[PBEsol+DMFT] ScNbCo2 (space group #123), (110) slab, 6.4 Å slab: theoretical energy gap = 0.00 eV
[r²SCAN+SOC] Ga4AlPSb4 (space group #44) (remark: doubtful: the gap is so narrow that the bands may be inverted): electron effective mass = 0.05 m₀
[hybrid DFT (HSE06)] Zr6AuSn (space group #200), bismuth at the tin position (Bi_Sn), 1 of 4 replaced: electronic DOS in a window of about ±0.4 eV centered on the Fermi energy = 0.602 states/eV per atom
[SOGGA] Gd2AgZn (space group P4/mmm), (110) surface, 10.1 Å film: theoretical energy gap = 0.00 eV
[DFT-PBEsol] In2Ga2STe5 (space group #8), neutral sulfur-on-tellurium antisite (S_Te) (next to 1 Ga and 2 In), 30-atom cell, μ_i = μ_i(pure element): ΔE_f = -0.54 eV
[DFT (LDA)] Ru2CoAl3 (space group #164): electronic DOS in a window of about ±0.4 eV centered on the Fermi energy = 0.742 states/eV per atom
[DFT (r2SCAN)] Mg2Pb5Se7 (space group #2), neutral magnesium self-interstitial (Mg_i), supercell of 28 atoms: displacement d_max of the most displaced host atom = 1.170 Å
[r²SCAN-L] NdAlH6 (space group #166): theoretical energy gap = 0.00 eV
[DFT-PBEsol] Ba3ZnN2O (space group #123), (110) slab, 14.4 Å slab: surface energy γ = 0.39 J/m2
[hybrid DFT (HSE06)] Nb7Pt (space group #166), palladium at the platinum position (Pd_Pt), 1 of 4 replaced: substitution energy E_sub = 1.09 eV
[DFT (r2SCAN)] Zr2ScIr6Co3 (space group #12): average volume per atom = 15.0 Å3/atom
[rev-vdW-DF2] MgLaRu (space group #157), neutral hydrogen in an interstitial position (H_i), supercell of 27 atoms: electronic DOS in a window of about ±0.4 eV centered on the Fermi energy = 0.568 states/eV per atom